Relaxed structures from a DFT study of interstitial H in BN (F-43m)

They can include metastable forms and reference structures, such as a clean host or a free molecule. Learned potentials proposed many of the starting structures, and made any amorphous part.

A periodic cell (B108HN108, charge -1), relaxed in HSE06:
217
Lattice="0 10.8294 0 -10.8294 0 0 0 0 10.8294" pbc="T T T"
B -3.581 0.029 0.011
B -5.414 1.805 0.001
B -1.8 1.81 0.001
B -3.623 7.225 0.005
B -1.805 9.025 0.001
B -7.214 10.817 0.005
B -5.366 9.073 0.084
H -6.824 7.615 0.372
N -9.923 0.897 0.901
N -6.311 0.907 0.909
N -2.685 0.925 0.907
N -8.125 2.703 0.9
N -4.512 2.713 0.903
N -0.906 2.704 0.901
N -9.959 4.48 0.895
N -6.326 4.513 0.893
N -2.713 4.516 0.901
N -8.205 6.234 0.872
N -4.524 6.338 0.901
N -0.907 6.314 0.9
N -9.926 8.114 0.893
N -2.703 8.129 0.909
N -8.102 9.915 0.901
N -0.897 9.928 0.903
N -4.437 10.002 0.919
N -6.036 8.404 1.188
B -5.391 0.028 1.829
B -1.791 0.009 1.809
B -10.825 1.803 1.803
B -7.217 1.805 1.805
B -3.601 1.819 1.809
B -9.03 3.605 1.799
B -5.419 3.619 1.799
B -1.807 3.614 1.803
B -7.232 5.426 1.78
B -3.621 5.43 1.799
B -0.005 5.409 1.799
B -9.013 7.208 1.78
B -1.805 7.222 1.805
B -10.82 9.02 1.799
B -3.582 9.048 1.829
B -9.01 10.818 1.799
B -5.366 7.303 1.854
B -7.137 9.073 1.854
N -8.119 0.907 2.711
N -4.496 0.927 2.723
N -0.893 0.907 2.71
N -9.928 2.705 2.706
N -6.316 2.713 2.707
N -2.703 2.717 2.71
N -8.125 4.511 2.702
N -4.515 4.52 2.704
N -0.905 4.512 2.706
N -9.928 6.314 2.702
N -6.317 6.338 2.696
N -2.703 6.32 2.711
N -8.102 8.122 2.696
N -0.897 8.123 2.707
N -9.919 9.924 2.704
N -2.683 9.943 2.723
N -4.436 8.139 2.783
N -6.3 10.003 2.783
B -10.82 -0.001 3.608
B -7.208 0.03 3.639
B -3.597 0.013 3.622
B -9.022 1.805 3.606
B -5.41 1.819 3.618
B -1.799 1.81 3.611
B -7.222 3.614 3.604
B -3.61 3.62 3.608
B 0 3.61 3.606
B -9.024 5.416 3.601
B -5.419 5.429 3.598
B -1.805 5.417 3.606
B -10.825 7.218 3.604
B -7.213 7.226 3.597
B -3.58 7.231 3.639
B -9.01 9.02 3.598
B -5.39 9.049 3.637
B -1.791 9.03 3.618
N -9.924 0.902 4.511
N -6.312 0.925 4.534
N -2.699 0.911 4.52
N -8.123 2.708 4.509
N -4.509 2.717 4.516
N -0.901 2.709 4.512
N -9.929 4.51 4.506
N -6.318 4.516 4.506
N -2.708 4.515 4.511
N -8.122 6.317 4.507
N -4.508 6.32 4.516
N -0.902 6.316 4.509
N -9.923 8.121 4.506
N -6.31 8.129 4.516
N -2.685 8.127 4.534
N -8.119 9.931 4.516
N -4.496 9.944 4.536
N -0.893 9.931 4.516
B -5.41 0.009 5.428
B -1.8 0.002 5.419
B -10.828 1.804 5.412
B -7.218 1.81 5.419
B -3.607 1.81 5.419
B -9.027 3.607 5.406
B -5.416 3.614 5.412
B -1.806 3.611 5.412
B -7.222 5.414 5.407
B -3.612 5.417 5.413
B -0.003 5.413 5.406
B -9.025 7.217 5.407
B -5.414 7.222 5.414
B -1.8 7.221 5.419
B -10.825 9.024 5.412
B -7.217 9.026 5.414
B -3.601 9.03 5.428
B -9.023 10.827 5.413
N -8.123 0.9 6.317
N -4.509 0.906 6.326
N -0.901 0.903 6.318
N -9.93 2.703 6.312
N -6.318 2.703 6.313
N -2.707 2.709 6.318
N -8.128 4.503 6.303
N -4.512 4.511 6.314
N -0.907 4.51 6.312
N -9.936 6.312 6.303
N -6.319 6.314 6.312
N -2.71 6.316 6.316
N -8.125 8.12 6.312
N -4.512 8.123 6.322
N -0.907 8.121 6.313
N -9.928 9.927 6.314
N -6.316 9.928 6.322
N -2.703 9.93 6.326
B -3.611 -0.001 7.229
B -9.027 1.798 7.216
B -5.416 1.803 7.223
B -1.806 1.804 7.22
B -7.223 3.594 7.203
B -3.613 3.61 7.219
B -0.005 3.605 7.214
B -9.034 5.405 7.201
B -5.42 5.408 7.213
B -1.812 5.413 7.216
B -7.229 7.211 7.213
B -3.615 7.217 7.223
B -0.016 7.217 7.203
B -9.031 9.02 7.213
B -5.42 9.02 7.228
B -1.807 9.023 7.223
B -7.222 10.824 7.223
B 0 10.826 7.219
N -9.93 0.897 8.119
N -6.318 0.897 8.126
N -2.708 0.902 8.124
N -8.128 2.695 8.112
N -4.513 2.705 8.121
N -0.907 2.703 8.119
N -9.938 4.502 8.111
N -6.324 4.478 8.087
N -2.713 4.51 8.119
N -8.142 6.297 8.087
N -4.517 6.314 8.12
N -0.915 6.312 8.112
N -9.961 8.115 8.087
N -6.326 8.113 8.122
N -2.713 8.121 8.126
N -8.125 9.922 8.12
N -4.516 9.923 8.13
N -0.905 9.927 8.121
B -7.222 1.798 9.023
B -3.613 1.804 9.026
B -0.003 1.798 9.021
B -9.034 3.593 9.014
B -5.42 3.604 9.017
B -1.812 3.607 9.021
B -7.23 5.369 8.977
B -3.617 5.415 9.024
B -0.017 5.405 9.014
B -9.071 7.209 8.977
B -5.439 7.206 9.034
B -1.812 7.217 9.023
B -7.233 9 9.034
B -3.621 9.019 9.039
B -0.006 9.02 9.017
B -9.024 10.822 9.024
B -5.42 10.818 9.039
B -1.805 10.827 9.026
N -6.346 6.229 9.837
N -8.211 8.093 9.837
N -8.122 0.898 9.926
N -4.509 0.907 9.929
N -0.903 0.9 9.926
N -9.936 2.695 9.921
N -6.319 2.703 9.923
N -2.71 2.707 9.926
N -8.141 4.479 9.907
N -4.517 4.511 9.923
N -0.915 4.503 9.921
N -9.96 6.298 9.907
N -2.712 6.317 9.926
N -4.525 8.121 9.948
N -0.907 8.12 9.923
N -9.929 9.922 9.923
N -6.319 9.915 9.948
N -2.703 9.931 9.929
B -7.454 6.985 10.587
B -9.025 1.798 10.826
B -7.228 3.604 10.82
B -3.615 3.614 10.826
B -0.015 3.595 10.825
B -9.068 5.371 10.818
B -5.439 5.425 10.815
B -1.812 5.415 10.826
B -0.005 7.211 10.82
B -9.014 9.001 10.815
B -10.825 10.824 10.826
